Compound; Space group; System; Method; Remark; Result
alpha-alumina; R-3c; hafnium–silicon defect pair (Hf_Al–Si_Al), charge -1, spin 1/2, about C3 symmetry, nucleus: O with 4 Al at 1.86 to 1.98 Å, 3.0 Å from the atom with the most spin, mean of 3 alike; r²SCAN on HSE06 geometries; this charge is never the stable one; "eQV_zz/h at the ¹⁷O nucleus 2.26 MHz; Voronoi spin population of the atom 0.042 electrons"
polar orthorhombic hafnium oxide; Pca2₁; scandium–silicon defect pair (Sc_Hf–Si_Hf), charge -2, spin 1/2, about C1 symmetry, nucleus: O with 1 Si at 1.68 Å and 2 Hf at 2.17 to 2.22 Å, 1.68 Å from the atom with the most spin; PBEsol on HSE06 geometries; "the electron may be partly the host's own; the sign means little, as η is near 1"; eQV_zz/h at the ¹⁷O nucleus 2.90 MHz
HfZrO₄ (HZO); Pc; aluminum–silicon defect pair (Al_Zr–Si_Hf), polar orthorhombic phase, Hf and Zr in alternate (001) planes, charge 0, spin 1/2, about C1 symmetry, nucleus: O with 2 Hf at 2.00 to 2.21 Å and 1 Zr at 2.14 Å, 2.87 Å from the atom with the most spin; r²SCAN on HSE06 geometries; a lower, rearranged state exists; "eQV_zz/h at the ¹⁷O nucleus 1.51 MHz; Voronoi spin population of the atom 0.028 electrons"
m-zirconia; -; substitutional technetium impurity at the zirconium site (Tc_Zr), charge +1, spin 1, about C1 symmetry, nucleus: O with 1 Tc at 1.92 Å and 2 Zr at 2.16 to 2.23 Å, 1.92 Å from the atom with the most spin; r²SCAN on HSE06 geometries; -; "eQV_zz/h at the ¹⁷O nucleus -3.90 MHz; Voronoi spin population of the atom 0.083 electrons"
alpha-quartz silica; -; arsenic–gallium defect pair (As_Si–Ga_Si), charge +1, spin 1/2, about C1 symmetry, nucleus: O with 1 Si at 1.60 Å and 1 Ga at 1.75 Å, 3.01 Å from the atom with the most spin; r²SCAN on HSE06 geometries; HSE06, which gave the structure, may spread the hole too far; "eQV_zz/h at the ¹⁷O nucleus -5.01 MHz; Voronoi spin population of the atom 0.050 electrons"
periclase (magnesium oxide); -; sodium–titanium defect pair (Na_Mg–Ti_Mg), charge 0, spin 1/2, about Cs symmetry, nucleus: O with 1 Ti at 1.98 Å, 4 Mg at 2.04 to 2.22 Å and 1 Na at 2.24 Å, 1.98 Å from the atom with the most spin; r²SCAN on HSE06 geometries; -; "eQV_zz/h at the ¹⁷O nucleus 1.16 MHz; Voronoi spin population of the atom -0.007 electrons"
HfSiO4; I41/amd; Ti on Hf's site next to a vacancy of O, charge -1, spin 1/2, about Cs symmetry, nucleus: O with 1 Si at 1.62 Å, 1 Hf at 2.09 Å and 1 Ti at 2.24 Å, 2.24 Å from the atom with the most spin, mean of 2 alike; r²SCAN on HSE06 geometries; -; "eQV_zz/h at the ¹⁷O nucleus -2.56 MHz; Voronoi spin population of the atom 0.000 electrons"
cubic yttrium oxide; Ia-3; aluminum–vacancy defect pair (Al_Y–V_O), charge +1, spin 1/2, on the Y site with 6 O at a mean 2.28 Å, about C1 symmetry, nucleus: O with 4 Y at 2.21 to 2.35 Å, 2.21 Å from the atom with the most spin; HSE06 hybrid DFT; the sign means little, as η is near 1; "eQV_zz/h at the ¹⁷O nucleus 0.77 MHz; nuclear quadrupole coupling asymmetry η 0.95"
rutile (titanium dioxide); -; substitutional osmium impurity at the titanium site (Os_Ti), charge -1, spin 1/2, about C2h symmetry, nucleus: O with 3 Ti at 1.92 to 2.03 Å, 4.09 Å from the atom with the most spin, mean of 4 alike; PBEsol on HSE06 geometries; the sign means little, as η is near 1; eQV_zz/h at the ¹⁷O nucleus 1.02 MHz
tetragonal rutile tin dioxide; -; substitutional mercury impurity at the tin site (Hg_Sn), charge -1, spin 1/2, about C2h symmetry, nucleus: O with 3 Sn at 2.05 to 2.08 Å, 4.69 Å from the atom with the most spin, mean of 2 alike; r²SCAN on HSE06 geometries; -; "eQV_zz/h at the ¹⁷O nucleus 6.37 MHz; Voronoi spin population of the atom 0.020 electrons"